Calculated properties

La2Sn3 (P-1) by r2SCAN => nearest neighbours (Sn–Sn) 2.91 Å, nearest neighbours (La–Sn) 3.19 Å
ZrGeF₆ (No. 225) by r2SCAN + SOC => valence spin splitting 0.00 meV, valence spin splitting coefficient α 0.00 eV Å, conduction spin splitting 0.00 meV, conduction spin splitting coefficient α 0.00 eV Å
intermetallic MgPd₉Sn₂ (No. 123) by r2SCAN => states at the Fermi level per eV per atom of its element (Pd 4d) 0.65, states at the Fermi level per eV per atom of its element (Sn 5s) 0.13, states at the Fermi level per eV per atom of its element (Sn 5p) 0.19
Tl₂PdI₄ (thallium palladium iodide) (No. 123) by HSE06 => calculated band gap 1.18 eV
PdNb₂O₆ (palladium niobium oxide) (No. 15) by r2SCAN => volume 13.1 Å³/atom
Ca₂Pt₂Ge (calcium platinum germanide) (No. 43) by r2SCAN => unscreened plasma energy of free electrons 2.84 eV, least unscreened plasma energy over polarisations 1.81 eV, lowest plasmon 11.59 eV, plasmonic quality −ε1/ε2 at 633 nm 0.15, sunlight absorbed by an opaque piece 45 %, daylight through a 10 nm film 33 %
intermetallic SrZrBi₂ (No. 166) by r2SCAN+rVV10 => mean Bader charge (Sr) 1.36 e, mean Bader charge (Zr) 1.54 e, mean Bader charge (Bi) -1.45 e
C₁₂H₁₂N₄ (No. 15) by r2SCAN+rVV10 => electron mass (along b) 1.4 m_e, electron mass (along c) 2.3 m_e
intermetallic YScMg₆ (No. 123) by r2SCAN => volume 23.5 Å³/atom
La18Ni12O41 (Cm) by r2SCAN+U => volume 12.9 Å³/atom
HfZr2Pd2Cu2As4 (Pm) by r2SCAN => states at Fermi level with spin-orbit coupling 0.38 per eV per atom
PdNi₃TiHf₂As₄ (No. 6) by r2SCAN => electrons per atom (filled shells, Hf 5d) 3.2, band centre from the Fermi level (filled shells, Hf 5d) -3.31 eV, electrons per atom (filled shells, Ti 3d) 3.0, band centre from the Fermi level (filled shells, Ti 3d) -2.39 eV, electrons per atom (filled shells, Ni 3d) 8.9, band centre from the Fermi level (filled shells, Ni 3d) -2.25 eV
C13H19NO7 (P21) by r2SCAN+rVV10 => electron mass (along b) 2.9 m_e
C₂H₉Ag₂N₂S₃Sb (No. 7) by r2SCAN+rVV10 shifted to the HSE06 gap => onset of direct absorption at 1 per μm 3.22 eV, calculated onset above band gap 0.12 eV, onset of direct absorption at 10 per μm 3.30 eV, direct absorption at 589 nm 0.00 per μm, efficiency of an ideal solar cell 0.5 μm thick by direct absorption 2.6 %
La₂CuPtO₆ (lanthanum copper platinum oxide) (No. 11) by r2SCAN+U => mean Bader basin volume (La) 17.5 Å³, mean Bader basin volume (Cu) 8.6 Å³, mean Bader basin volume (Pt) 12.9 Å³, mean Bader basin volume (O) 11.6 Å³
Na₂Mg₃SnAs₄ (sodium magnesium tin arsenide) (No. 8) by r2SCAN+rVV10 => mean Bader charge (Na) 0.85 e, mean Bader charge (Mg) 1.59 e, mean Bader charge (Sn) 0.70 e, mean Bader charge (As) -1.79 e